Computed values

- Ce3AlVS7 (P63): r2SCAN meta-GGA first-order pressure coefficient of the electronic gap -16.9 meV/GPa, computed band-gap deformation potential dE_g/d ln V 1.00 eV, computed slope of the minimum direct gap vs. ln(V/V0) 0.42 eV, volume dependence of the magnetic moment, ∂ln m/∂ln V 0.27, bulk modulus of elasticity 58.8 GPa
- I5InK4 (I4/mmm): r²SCAN+rVV10 computed bandgap energy 2.13 eV
- Co5Nb3 (Cmmm): r2SCAN meta-GGA intraband plasma frequency 2.96 eV, Fermi-surface rms average of vF 2.99 ×10⁵ m/s, ρ0λ product 17.5 ×10⁻¹⁶ Ω m², ħω_p,min 2.80 eV, maximum plasma energy ħω_p 3.24 eV, best-axis ρλ 14.6 ×10⁻¹⁶ Ω m²
- Li3Pt2In3 (R3m): r2SCAN meta-GGA DOS at the Fermi level (SOC included) 0.30 per eV per atom
- Li2SrCeCl8 (P2/m): HSE06 hybrid DFT computed bandgap energy 2.61 eV
- FePt3Si4Zr2 (P-4m2): r2SCAN meta-GGA ⟨V_Bader⟩(Zr) 14.0 Å³, ⟨V_Bader⟩(Fe) 11.9 Å³, ⟨V_Bader⟩(Pt) 23.5 Å³, ⟨V_Bader⟩(Si) 11.4 Å³
- GaIn2Sc (P4/mmm): r2SCAN meta-GGA small-sphere absorption in water over the 400–700 nm range 13 μm²/μm³, small-sphere absorption in water over the 700–1350 nm range 3.5 μm²/μm³
- LaMgSn6 (P4/mmm): r2SCAN meta-GGA color coordinate L* 88, a* 0.00, b* (CIELAB color) 2, C*ab 2
- BH4Li (Ama2): r2SCAN meta-GGA mean Bader charge on lithium atoms 0.91 e, mean Bader charge on boron atoms 1.78 e, mean Bader charge on hydrogen atoms -0.67 e
- La2PtSi3 (P6/mmm): r2SCAN meta-GGA interband imaginary permittivity ε″ at 0.5 eV 15, interband imaginary permittivity ε″ at 0.75 eV 15, interband imaginary permittivity ε″ at 1 eV 21, interband imaginary permittivity ε″ at 1.25 eV 17, interband imaginary permittivity ε″ at 1.5 eV 19, interband imaginary permittivity ε″ at 2 eV 21
- Cl9Cr2KRb3 (P-3m1): r²SCAN+U+rVV10 formation energy -1.85 eV/atom
- Mg4Mn6O15Rb (Im-3m): r²SCAN+U modulus of rigidity (G) 81.7 GPa, E 202 GPa, Poisson's ratio 0.24, ρ_calc 4.39 g/cm³, bulk modulus of elasticity 127 GPa, elastic anisotropy index Aᵁ 0.08
- AuC2La2 (C2/c): r2SCAN meta-GGA hyperbolic bandwidth 0.00 eV, average interband ε₂ between 800 and 2500 nm 24
- In2La5Ru (Pbam): r2SCAN meta-GGA interband imaginary permittivity ε″ at 0.5 eV 67, interband imaginary permittivity ε″ at 0.75 eV 47, interband imaginary permittivity ε″ at 1 eV 32, interband imaginary permittivity ε″ at 1.25 eV 25, interband imaginary permittivity ε″ at 1.5 eV 22, interband imaginary permittivity ε″ at 2 eV 20
- GeNiYb (Pnma): r2SCAN meta-GGA DOS(EF) 1.08 per eV per atom
- Cu4PtSc (F-43m): r2SCAN meta-GGA interband imaginary permittivity ε″ at 0.5 eV 102, interband imaginary permittivity ε″ at 0.75 eV 67, interband imaginary permittivity ε″ at 1 eV 25, interband imaginary permittivity ε″ at 1.25 eV 10, interband imaginary permittivity ε″ at 1.5 eV 10, interband imaginary permittivity ε″ at 2 eV 15
- CoGaSe8V3 (R3m): r²SCAN shifted to the HSE06 gap computed absorption edge offset above Eg 0.10 eV, energy at which direct absorption first reaches 10 per micrometre 1.76 eV, α_direct at λ = 589 nm 31 per μm, limiting efficiency of a 0.5-micrometre-thick solar cell based on the direct absorption spectrum 30.0 %
- ordered BBr0.5Cl2.5 (Pm): r²SCAN+rVV10 electron effective mass along [101] 1.9 mₑ, electron effective mass along [10−1] 2.1 mₑ, effective electron mass in the b direction 6.4 mₑ
- CeCs2O8P2 (P-3m1): r²SCAN shifted to the HSE06 gap energy at which direct absorption first reaches 1 per micrometre 3.31 eV, computed absorption edge offset above Eg 0.10 eV, energy at which direct absorption first reaches 10 per micrometre 3.35 eV, α_direct at λ = 589 nm 0.00 per μm, limiting efficiency of a 0.5-micrometre-thick solar cell based on the direct absorption spectrum 2.2 %
- Ac3AlS7V (P6_3): r2SCAN meta-GGA largest spin magnetic moment in an atom-centered sphere 2.30 μ_B, average spin splitting within 1 eV below the valence band maximum 0.004 eV, mean spin-splitting energy over the first 1 eV of the unoccupied bands 0.020 eV, energy of the lowest competing magnetic order relative to the lowest altermagnetic order 0.0 meV per magnetic atom
- PtRu5V6 (Cmmm): r2SCAN meta-GGA per-atom electron population of the occupied V(3d) states 3.8, occupied V 3d band center relative to the Fermi level -2.57 eV, per-atom electron population of the occupied Ru(4d) states 7.3, occupied Ru 4d band center relative to the Fermi level -3.49 eV, per-atom electron population of the occupied Pt(5d) states 8.8, occupied Pt 5d band center relative to the Fermi level -4.82 eV
- Ca3P2Zn4 (P-62m): r2SCAN meta-GGA ⟨V_Bader⟩(Ca) 13.3 Å³, ⟨V_Bader⟩(Zn) 19.0 Å³, ⟨V_Bader⟩(P) 28.5 Å³
- C13H14O3S2 (P2_1): r²SCAN+rVV10 per-atom electron population of the occupied S(3p) states 2.6, S 3p-band center vs. VBM (occupied states) -4.28 eV
- CaGe2MgPt2 (P-3m1): r2SCAN meta-GGA incompressibility 94 GPa